Computed values

Q: What does r2SCAN give for LaMgCdGe2 (I-4m2)?
A: The optical dielectric constant (real part, 633 nm) is 4.1 and the ε_2 at 633 nm is 22.

Q: What does r2SCAN give for LaAu2InGe (P4/nmm)?
A: The optical dielectric constant (real part, 633 nm) is 3.1 and the ε_2 at 633 nm is 18.

Q: What does r2SCAN give for Ca2RhIr3Ge4 (P-4m2)?
A: The optical dielectric constant (real part, 633 nm) is -7.2 and the ε_2 at 633 nm is 16.

Q: What does r2SCAN give for Sc6PdAg5 (Cmmm)?
A: The optical dielectric constant (real part, 633 nm) is -2.9 and the ε_2 at 633 nm is 6.2.

Task: estimate the r2SCAN result for Zr6Cu16Al7 (Fm-3m).
Answer: optical dielectric constant (real part, 633 nm) -4.1 and ε_2 at 633 nm 22

Task: estimate the r2SCAN result for Hf3Cu2 (I4/mmm).
Answer: optical dielectric constant (real part, 633 nm) 2.5 and ε_2 at 633 nm 27

Q: What does r2SCAN give for SrMg5Ni2 (Immm)?
A: The optical dielectric constant (real part, 633 nm) is -8.1 and the ε_2 at 633 nm is 17.

Task: estimate the r2SCAN result for Sc2Rh5SnSi2 (P4/mbm).
Answer: optical dielectric constant (real part, 633 nm) 6.7 and ε_2 at 633 nm 15

Q: What does r2SCAN give for MgZr2Ir2 (Immm)?
A: The optical dielectric constant (real part, 633 nm) is 2.8 and the ε_2 at 633 nm is 15.

Q: What does r2SCAN give for TiNb6Mo2 (C2/m)?
A: The optical dielectric constant (real part, 633 nm) is -4.1 and the ε_2 at 633 nm is 24.

Task: estimate the r2SCAN result for Zr5MoN6 (C2/m).
Answer: optical dielectric constant (real part, 633 nm) -16 and ε_2 at 633 nm 17

Q: What does r2SCAN give for La2Cu3ZnGe4 (P-4m2)?
A: The optical dielectric constant (real part, 633 nm) is 4.2 and the ε_2 at 633 nm is 22.

Task: estimate the r2SCAN result for HfTiFeCo (F-43m).
Answer: optical dielectric constant (real part, 633 nm) 8.2 and ε_2 at 633 nm 24

Q: What does r2SCAN give for Ni2Ga (P-3m1)?
A: The optical dielectric constant (real part, 633 nm) is -6.8 and the ε_2 at 633 nm is 14.

Task: estimate the r2SCAN result for Co3Pt (Pmmn).
Answer: optical dielectric constant (real part, 633 nm) -10 and ε_2 at 633 nm 39

Task: estimate the r²SCAN+rVV10 result for ZnBi (P63/mmc).
Answer: optical dielectric constant (real part, 633 nm) -15 and ε_2 at 633 nm 21

Q: What does r2SCAN give for Sc4PtGeO (Cmcm)?
A: The optical dielectric constant (real part, 633 nm) is 5.2 and the ε_2 at 633 nm is 17.

Q: What does r2SCAN give for BaIn2Al2 (I4/mmm)?
A: The optical dielectric constant (real part, 633 nm) is 0.59 and the ε_2 at 633 nm is 29.

Task: estimate the r2SCAN result for Ba2Ag5Zn3 (P-4m2).
Answer: optical dielectric constant (real part, 633 nm) -13 and ε_2 at 633 nm 17

Q: What does r2SCAN give for Rh4CuZn5 (P4/mmm)?
A: The optical dielectric constant (real part, 633 nm) is -3.4 and the ε_2 at 633 nm is 17.

Q: What does r2SCAN give for Zr4InC2As (P-6m2)?
A: The optical dielectric constant (real part, 633 nm) is 4.9 and the ε_2 at 633 nm is 18.

Q: What does r2SCAN give for ScZr2 (Cmcm)?
A: The optical dielectric constant (real part, 633 nm) is -0.98 and the ε_2 at 633 nm is 25.

Q: What does r2SCAN give for Sc3PdS (Cmcm)?
A: The optical dielectric constant (real part, 633 nm) is -3.2 and the ε_2 at 633 nm is 11.

Task: estimate the r2SCAN result for Co2CrSi (Fm-3m).
Answer: optical dielectric constant (real part, 633 nm) 17 and ε_2 at 633 nm 14